First-principles data

With optB88-vdW//r2SCAN+rVV10, we obtain for trihydrido(trimethylamine)aluminium adsorbed on amorphous SiO2 with 4.1 OH per nm² (1.45 nm² cell) (remark: not checked against measurements; one patch of a glass that a learned potential made; the slab has a lower form) a molecular adsorption energy (negative if bound) of -1.37 eV. With HSE06-D3(BJ)//r2SCAN+rVV10, we obtain for (cyclopentadienyl)tris(dimethylamido)hafnium adsorbed on a full inhibitor layer of octylphosphonic acid (bound by OctPO3H2 + NH2* → PC8H18O3* + NH3; 4.3 per nm²), less one molecule per cell, on amorphous Si₃N₄, surface groups: 4.3 NH₂/nm² + 4.3 NH/nm² (A = 1.16 nm² per cell) (remark: not checked against measurements; one patch of a glass that a learned potential made; the reference layer relaxed to a lower form; the slab has a lower form) a molecular adsorption energy (negative if bound) of -0.69 eV. Calculations on H2 adsorbed on TiN(111), with a full layer of O in the places of the next N, and H on one O in three, carrying the product of O-H* + RuCpEt(CO)2 → O-RuEt(CO)2* + CpH (0.93 nm² cell) with RPBE//r2SCAN+rVV10 (remark: not checked against measurements; the precursor's own reaction is doubtful) yield a molecular adsorption energy (negative if bound) of 0.03 eV. With r2SCAN+rVV10, we obtain for WF6 adsorbed on a full inhibitor layer of butanethiol (bound by BuSH → C4H9S* + ½ H2; 6.1 per nm²), less one molecule per cell, on bare W(110) (1.48 nm² cell) (remark: not checked against measurements; the inhibitors move aside, over an unknown barrier; the reference layer relaxed to a lower form) a molecular adsorption energy (negative if bound) of -1.97 eV. With optB88-vdW//r2SCAN+rVV10, we obtain for HfCl4 adsorbed on a full inhibitor layer of aniline (bound by aniline + OH* → C6H6N* + H2O; 4.9 per nm²) on (0001) facet of wurtzite-type ZnO bearing 5.6 bridging hydroxyl (OH) groups per square nanometer (A = 1.44 nm² per cell) (remark: not checked against measurements; the polar slab has an unscreened field) a molecular adsorption energy (negative if bound) of -0.55 eV. Calculations on tricarbonyl(trimethylenemethane)ruthenium adsorbed on a full inhibitor layer of 1-hexene (bound by BuCHCH2 → C6H11* + ½ H2; 4.4 per nm²) on bare Ru(0001) (1.57 nm² cell) with optB88-vdW//r2SCAN+rVV10 (remark: not checked against measurements) yield a molecular adsorption energy (negative if bound) of -0.73 eV. Calculations on tetrakis(dimethylamido)hafnium adsorbed on a full inhibitor layer of 3-hexyne (bound by hexyne + H* → C6H11*; 2.7 per nm²) on amorphous WO₃ with an OH density of 4.1 nm⁻², as a model of native W oxide (A = 1.46 nm² per cell) with rev-vdW-DF2//r2SCAN+rVV10 (remark: not checked against measurements; a structure isn't fully relaxed; one patch of a glass that a learned potential made) yield a molecular adsorption energy (negative if bound) of -0.56 eV. Calculations on TiI4 adsorbed on bare Cu(111) (0.88 nm² cell) with r2SCAN+rVV10 yield a molecular adsorption energy (negative if bound) of -3.23 eV.